Calculated properties

Crystal, Space group, Functional, Remark, Highest optical phonon frequency at Γ [cm^-1]
TaWMo2, C2/m, EAM (force field), without LO-TO splitting, 265